formula & symmetry & system & functional & result \\
\hline
ordered inverse spinel Zn2SnO4 & P4122 & Er on Sn's site & DD-RSH-CAM & nearest-neighbor Er-O distance (charge state +1) 2.15 Å; erbium displacement from the lattice site in the +1 charge state 0.25 Å; nearest-neighbor Er-O distance (charge state 0) 2.14 Å; erbium displacement from the lattice site in the 0 charge state 0.07 Å; nearest-neighbor Er-O distance (charge state -1) 2.16 Å; erbium displacement from the lattice site in the -1 charge state 0.10 Å \\
B-Nb$_{2}$O$_{5}$ & #15 & substitutional erbium on the niobium site (Er$_\text{Nb}$) & r2SCAN meta-GGA & nearest-neighbor Er-O distance (charge state 0) 2.12 Å; erbium displacement from the lattice site in the 0 charge state 0.06 Å; nearest-neighbor Er-O distance (charge state -2) 2.09 Å; erbium displacement from the lattice site in the -2 charge state 0.07 Å \\